Simulation summary

Task: estimate the DFT (r2SCAN) result for VMo3Te2S6 (Pm) (+0.8% uniaxial strain along [100]).
Answer: computed VBM–CBM gap 0.00 eV

Q: What does DFT (r2SCAN) give for B$_{2}$NAs (P-3m1, No. 164)?
A: The computed VBM–CBM gap is 0.00 eV.

In experiments on CdSe (F-43m), the band gap is 1.7 eV (sphalerite, 300 K, direct).
Q: What does DFT (PBE) give for zinc-blende CdSe (F-43m)?
A: The computed VBM–CBM gap is 0.59 eV.

In experiments on unstrained GeO2 (rutile, P42/mnm), the band gap is 4.68 eV.
Q: What does GW (G0W0 from PBEsol) give for rutile GeO2 (P42/mnm) (+0.75% biaxial strain in the (001) plane)?
A: The computed VBM–CBM gap is 3.01 eV.

Q: What does HSE06@PBE give for Au$_{4}$LaNaO$_{8}$ (I-4, No. 82)?
A: The computed VBM–CBM gap is 3.23 eV.

Q: What does rev-vdW-DF2 give for GeSi3C3Sn (P3m1) (+2% biaxial strain in the (0001) plane)?
A: The computed VBM–CBM gap is 0.00 eV.

Task: estimate the HSE03 result for SnSiO4 (P2) (+2% biaxial strain in the (001) plane, other dimensions held).
Answer: computed VBM–CBM gap 4.28 eV

Q: What does DFT (PBEsol) give for ordered PtGe$_{0.5}$Si$_{0.5}$ (P4/mmm, No. 123)?
A: The computed VBM–CBM gap is 0.00 eV.

In the lab, ZnF2 (P42/mnm) shows a band gap of 7.0 eV.
Task: estimate the mBJ result for rutile ZnF$_{2}$ (P4$_{2}$/mnm, No. 136).
Answer: computed VBM–CBM gap 6.58 eV

Q: What does revPBE+D3(BJ) give for Ga$_{2}$InP$_{2}$As (P3m1, No. 156)?
A: The computed VBM–CBM gap is 0.76 eV.

Task: estimate the DFT (PBEsol) result for AlAuCdO$_{4}$ (R3m, No. 160).
Answer: computed VBM–CBM gap 0.00 eV

Task: estimate the DFT (r2SCAN) result for perovskite BiSrO$_{3}$.
Answer: computed VBM–CBM gap 0.68 eV

In the lab, NaI (Fm-3m) shows a band gap of 5.9 eV (rock salt, mostly low-temperature values).
Task: estimate the DFT (PBEsol) result for NaI (Fm-3m, No. 225).
Answer: computed VBM–CBM gap 3.58 eV

Task: estimate the DFT (LDA) result for ordered In$_{0.5}$Al$_{0.5}$As$_{0.5}$Sb$_{0.5}$ (P3m1, No. 156) (-3% [11-20] uniaxial strain).
Answer: computed VBM–CBM gap 0.00 eV

Q: What does DFT (PBEsol) give for ordered In$_{1.5}$Ga$_{0.5}$O$_{3}$ (R3, No. 146)?
A: The computed VBM–CBM gap is 1.31 eV.

Task: estimate the PBE0@PBE result for SnSi$_{5}$C$_{6}$ (P3m1, No. 156) (+0.8% [0001] uniaxial strain).
Answer: computed VBM–CBM gap 2.26 eV

Q: What does GFN1-xTB (tight binding) give for NbWS$_{4}$ (P-6m2, No. 187) (-0.5% (0001) biaxial strain)?
A: The computed VBM–CBM gap is 0.00 eV.

Q: What does DFT (LDA) give for ordered Ga$_{0.5}$Al$_{0.5}$N (P3m1, No. 156)?
A: The computed VBM–CBM gap is 2.58 eV.

Q: What does hybrid DFT (HSE06) give for Al$_{2}$GaInSc$_{8}$N$_{12}$ (P-1, No. 2) (-3% (001) biaxial strain)?
A: The computed VBM–CBM gap is 1.73 eV.

Q: What does DFT (PBEsol) give for ordered In$_{0.5}$Ga$_{0.25}$Al$_{0.25}$N (I-4, No. 82) (shear strain of +4.5% between the [100] and [001] directions)?
A: The computed VBM–CBM gap is 0.81 eV.

Task: estimate the DFT (PBE) result for TaVSr$_{2}$O$_{6}$ (P4/mmm, No. 123).
Answer: computed VBM–CBM gap 0.00 eV

Q: What does MS2 give for a sheet of PbBr2?
A: The computed VBM–CBM gap is 3.02 eV.

Task: estimate the DFT (LDA) result for TiSnPb$_{2}$O$_{6}$ (P4/mmm, No. 123).
Answer: computed VBM–CBM gap 1.78 eV

When Ba (Im-3m) is measured, the band gap is 0 eV (bcc, a metal, no gap).
Task: estimate the r²SCAN+D4 result for Ba (Im-3m).
Answer: computed VBM–CBM gap 0.00 eV

Q: What does r²SCAN+D4 give for Bi$_{2}$O$_{2}$S (I4/mmm, No. 139)?
A: The computed VBM–CBM gap is 1.18 eV.

Task: estimate the AM05 result for Sr2CoWS6 (Fm-3m) (at 8 GPa).
Answer: computed VBM–CBM gap 0.00 eV

Task: estimate the LAK result for Sn$_{2}$Cu$_{3}$Ag$_{3}$ (P-6m2, No. 187).
Answer: computed VBM–CBM gap 0.00 eV

Task: estimate the RPBE result for NbZr$_{2}$HfO$_{8}$ (P-4m2, No. 115).
Answer: computed VBM–CBM gap 0.00 eV

Q: What does PBE0@PBE give for CaBPF$_{10}$ (P-62m, No. 189)?
A: The computed VBM–CBM gap is 10.57 eV.

Q: What does DFT (PBE) give for WTi$_{3}$Si$_{8}$ (Amm2, No. 38) (+2% [100] uniaxial strain)?
A: The computed VBM–CBM gap is 0.00 eV.

Q: What does LAK give for TaGa3 (I4/mmm)?
A: The computed VBM–CBM gap is 0.00 eV.

Q: What does hybrid DFT (HSE06) give for Ta$_{2}$Mn$_{2}$O$_{7}$ (Fd-3m, No. 227) (ferromagnetic)?
A: The computed VBM–CBM gap is 3.18 eV.